DFT results

Mo₄Se₅Te₃ in Pm ((001) plane strained biaxially by -1.5%) was studied in PBE+D3(BJ), where its energy relative to the unstrained cell equals 5.892 meV/atom and its mean in-plane stress, positive in tension equals -2.997 GPa. Within PET-OMat-S (machine-learned potential), a nanosheet of WCu₂S₄ (uniaxial ΔL/L0 = +2% along the in-plane direction orthogonal to a shortest lattice vector) is found to have an energy relative to the unstrained cell of 2.708 meV/atom and a uniaxial stress, positive in tension of 1.010 N/m. Ge₃Si₃N₈ in C2 ((001) plane strained biaxially by +3%) was studied in MACE-MPA-0 (machine-learned potential), where its energy relative to the unstrained cell equals 24.96 meV/atom and its mean in-plane stress, positive in tension equals 11.78 GPa. Within DFT (PBE), rhombohedral Sb in R3̄m (+1.5% uniaxial deformation along [112̄0]) is found to have an energy relative to the unstrained cell of 1.377 meV/atom and a uniaxial stress, positive in tension of 0.907 GPa. Within DFT (PBEsol), PdCaF₆ in R3̄ ((0001) plane strained biaxially by -2%) is found to have an energy relative to the unstrained cell of 1.733 meV/atom and a mean in-plane stress, positive in tension of -0.474 GPa. Ga4InN5 in R-3m (-1% biaxial strain in the (0001) plane) was studied in DFT (PBEsol), where its energy relative to the unstrained cell equals 3.336 meV/atom and its mean in-plane stress, positive in tension equals -5.441 GPa. LaKSiS₄ in P2₁/m ((001) plane strained biaxially by +2.4%) was studied in DFT (PBEsol), where its energy relative to the unstrained cell equals 5.301 meV/atom and its mean in-plane stress, positive in tension equals 1.429 GPa. SnPbO₂ in P4/nmm ((001) plane strained biaxially by -0.8%) was studied in PET-OMAD-S+D3(BJ) (machine-learned potential), where its energy relative to the unstrained cell equals 1.106 meV/atom and its mean in-plane stress, positive in tension equals -1.287 GPa. InGaN2 in P3m1 (+2% uniaxial strain along [11-20]) was studied in GFN1-xTB (tight binding), where its energy relative to the unstrained cell equals 1.737 meV/atom and its uniaxial stress, positive in tension equals 2.043 GPa. Within PET-OMAD-S (machine-learned potential), CsCl-type ZnLa ((111) plane strained biaxially by -2%) is found to have an energy relative to the unstrained cell of 6.411 meV/atom and a mean in-plane stress, positive in tension of -2.113 GPa. tetragonal Mo2B in I4/mcm (-1% biaxial strain in the (001) plane) was studied in MACE-MPA-0 (machine-learned potential), where its energy relative to the unstrained cell equals 3.907 meV/atom and its mean in-plane stress, positive in tension equals -5.267 GPa. SnGe₂Si₃N₈ in C2 (+2% biaxial strain in (001), no Poisson relaxation) was studied in DFT (PBEsol), where its energy relative to the unstrained cell equals 13.03 meV/atom and its mean in-plane stress, positive in tension equals 9.388 GPa. cubic Rb₂SiF₆ in Fm3̄m (+0.5% uniaxial deformation along [001]) was studied in PET-OMAD-S (machine-learned potential), where its energy relative to the unstrained cell equals 0.027 meV/atom and its uniaxial stress, positive in tension equals 0.105 GPa. AlCuRu in F4̄3m ((111) plane strained biaxially by +1.5%) was studied in DFT (PBE), where its energy relative to the unstrained cell equals 1.646 meV/atom and its mean in-plane stress, positive in tension equals 1.148 GPa. Within DFT (PBEsol), TiHfO₄ in Pmn2₁ ([010] axis strained by +3%, remaining dimensions unchanged) is found to have an energy relative to the unstrained cell of 8.522 meV/atom and a uniaxial stress, positive in tension of 5.218 GPa. Within PET-MAD-S 1.6 (machine-learned potential), TiO₂-II ([001] axis strained by +1%, remaining dimensions unchanged) is found to have an energy relative to the unstrained cell of 1.169 meV/atom and a uniaxial stress, positive in tension of 3.643 GPa. Within PET-MAD-S 1.6 (machine-learned potential), a nanosheet of TaTeSe (in-plane uniaxial ε = +2.4%, ⊥ shortest lattice translation, other dimensions kept constant) is found to have an energy relative to the unstrained cell of 4.309 meV/atom and a uniaxial stress, positive in tension of 1.569 N/m. Al₇Pt₃ in Im3̄m (-3% biaxial strain in (110), no Poisson relaxation) was studied in DFT-LDA (remark: doubtful), where its energy relative to the unstrained cell equals 31.16 meV/atom. Within rigid-ion Morse (force field), AlScO₃ in R32 (+1.5% biaxial strain in (101̄0), no Poisson relaxation) is found to have an energy relative to the unstrained cell of 7.281 meV/atom and a mean in-plane stress, positive in tension of 7.412 GPa. A nanosheet of ReMoS₄ (in-plane uniaxial ε = +1%, ⊥ shortest lattice translation, other dimensions kept constant) was studied in PET-OMAD-S (machine-learned potential), where its energy relative to the unstrained cell equals 0.927 meV/atom and its uniaxial stress, positive in tension equals 1.045 N/m. AlNbO4 in Cmmm (+2% uniaxial strain along [001]) was studied in DFT (PBE), where its energy relative to the unstrained cell equals 4.854 meV/atom and its uniaxial stress, positive in tension equals 7.372 GPa. Within PET-OMat-S (machine-learned potential), Ta₅N₆ in P6₃/mcm ([112̄0] axis strained by +1.6%, remaining dimensions unchanged) is found to have an energy relative to the unstrained cell of 4.407 meV/atom and a uniaxial stress, positive in tension of 7.849 GPa. Within PET-OMAD-S (machine-learned potential), PbSrSiGeO₆ in Pmmm ((001) plane strained biaxially by -1.5%) is found to have an energy relative to the unstrained cell of 6.843 meV/atom and a mean in-plane stress, positive in tension of -7.160 GPa. ZnCd₅S₅Se in P2 (-3% uniaxial deformation along [001]) was studied in Stillinger-Weber (force field), where its energy relative to the unstrained cell equals 5.893 meV/atom and its uniaxial stress, positive in tension equals -2.543 GPa. Within rigid-ion Morse (force field), Ti₃ZrO₈ in P2 (+0.8% uniaxial deformation along [001]) is found to have an energy relative to the unstrained cell of 0.650 meV/atom and a uniaxial stress, positive in tension of 2.398 GPa. ε-V₄Ag₂O₁₁ ([001] axis strained by +3%, remaining dimensions unchanged) was studied in DFT (PBE), where its energy relative to the unstrained cell equals 2.510 meV/atom and its uniaxial stress, positive in tension equals 2.465 GPa. Li4CaMgSi2 in R3m (-1% biaxial strain in the (0001) plane) was studied in PET-OMat-S (machine-learned potential), where its energy relative to the unstrained cell equals 0.908 meV/atom and its mean in-plane stress, positive in tension equals -0.695 GPa. θ-Al2Cu in I4/mcm (+2% biaxial strain in the (001) plane) was studied in DFT (PBEsol), where its energy relative to the unstrained cell equals 7.133 meV/atom and its mean in-plane stress, positive in tension equals 4.037 GPa. NiCoRu₂Si₈ in C2/m ((001) plane strained biaxially by -1%) was studied in MACE-MPA-0 (machine-learned potential), where its energy relative to the unstrained cell equals 2.154 meV/atom and its mean in-plane stress, positive in tension equals -2.388 GPa. pyrochlore Ti₂La₂O₇ (-1.5% uniaxial deformation along [110]) was studied in PET-OMAD-S (machine-learned potential), where its energy relative to the unstrained cell equals 1.731 meV/atom and its uniaxial stress, positive in tension equals -2.963 GPa. GaAlAs2 in P3m1 (-1% biaxial strain in the (0001) plane) was studied in DFT (PBEsol), where its energy relative to the unstrained cell equals 2.457 meV/atom and its mean in-plane stress, positive in tension equals -1.695 GPa. Ga₄TeSe₂S in P3m1 ((0001) plane strained biaxially by -2.4%) was studied in DFT-LDA, where its energy relative to the unstrained cell equals 10.43 meV/atom and its mean in-plane stress, positive in tension equals -3.034 GPa.